{"compound": "TiO2 (anatase, 8 f.u.) with Ti partially replaced by 1 Ca and 2 Ta", "system": "lowest in energy of the arrangements tried, cell shape and volume relaxed, space group P1, parent anatase cell axes with a ≤ b", "method": "r²SCAN+rVV10", "remark": "not checked against measurements; the cell is polar, so this may be a frozen ferroelectric's response; includes local shifts around the defects", "ionic polarization from formal charges [μC/cm²]": 9.8}